| Compound | Symmetry | Case | Method | Remark | Result | measured |
|---|---|---|---|---|---|---|
| cubic LuH2 | - | under biaxial strain of -1% in the (111) plane | CHGNet 0.3.0 (machine-learned potential) | - | frequency of the lowest Γ-point optical mode (negative values denote imaginary frequencies) 374.9 1/cm | - |
| GeBiGa3Te7 | P3m1 | - | HSE06 | - | calculated band gap 0.00 eV | - |
| rutile NbO2 | - | - | PBE | doubtful: it includes the strain energy of another functional's geometry | heat of formation -2.55 eV/atom | formation enthalpy -797 kJ/mol, or -2.75 eV/atom (rutile type) |
| AlMoPt2 | Pmm2 | - | r²SCAN | - | calculated band gap 0.00 eV | - |
| cubic BaTiO3 | - | - | r²SCAN | - | mass per unit volume 6.077 g/cm³; nearest-neighbor distance averaged over all atoms 2.162 Å; unit-cell parameter a 3.994 Å; ⟨dNN⟩ (Ba site, 12-fold coordination) 2.824 Å | density 6 g/cm³ (cubic perovskite), a = 4.012 Å (cubic perovskite, phase stable above 393 K) |
| BaGaBO3H2 | P63/m | - | PBEsol | - | mass per unit volume 4.678 g/cm³; nearest-neighbor distance averaged over all atoms 1.660 Å; unit-cell parameter a 5.043 Å; unit-cell edge length c 8.637 Å; avg. 1NN shell distance (H site) 1.662 Å | - |
| LaTi2BiO6 | R32 | - | SevenNet-l3i5 (machine-learned potential) | - | frequency of the lowest Γ-point optical mode (negative values denote imaginary frequencies) -50.51 1/cm | - |
| CoFe3 | P4/mmm | -1.5% biaxial strain in the (001) plane | EAM (force field) | - | E_strained − E_unstrained 2.747 meV/atom; ⟨σ∥⟩ (tension positive) -2.483 GPa | - |
| ordered Zr0.5Ti0.5O2 | Cmmm | - | CHGNet 0.3.0 (machine-learned potential) | - | V/N 12.0 Å^3/atom | - |
| BaZnPF | P4/nmm | - | PBE | - | hole effective mass mh* harmonically averaged over directions 0.484 mₑ; G_VRH 30.07 GPa; isotropic Young's modulus in the Voigt–Reuss–Hill (VRH) scheme 76.10 GPa; C11 106.4 GPa; C12 26.50 GPa | - |
| Co2NiCu | P-6m2 | - | SevenNet-0 (machine-learned potential) | - | bulk elastic modulus 225 GPa | - |
| IrRh2Al | P4/mmm | - | SCAN | - | calculated band gap 0.00 eV | - |
| KBiCl4 | - | nanosheet | r²SCAN | - | calculated smallest valence-to-conduction band gap at the same k-point 3.274 eV | - |
| ScTlTe2 | I4/mcm | - | PBEsol | - | electron band mass 0.45 mₑ | - |
| ordered In0.2Ga0.4Al0.4As | Cm | -2% uniaxial deformation along [010] | PBE | - | calculated band gap 0.49 eV | - |
| ordered As2S1.5Se1.5 | Cm | under biaxial strain of -2.25% in the (100) plane | LDA | - | calculated band gap 0.54 eV | unstrained As2S1.5Se1.5 (amorphous): optical gap 2.0 eV |